Computed values

Formula; Symmetry; Case; Method; Remark; Interatomic distance of the Rh-Rh neighbours stretched most by the load at 0% biaxial strain [Å]; Interatomic distance of the Rh-Rh neighbours stretched most by the load at 0.8% biaxial strain [Å]; Interatomic distance of the Rh-Rh neighbours stretched most by the load at 2% biaxial strain [Å]; Interatomic distance of the Rh-Rh neighbours stretched most by the load at 4% biaxial strain [Å]; Interatomic distance of the Rh-Rh neighbours stretched most by the load at 6% biaxial strain [Å]
Rh; Fm-3m; in biaxial tension in (100), equal strains in the plane, free along its normal; DFT (r2SCAN); run without spin, though a magnetic state lies lower at the highest stress; 2.687; 2.709; 2.741; 2.795; 2.848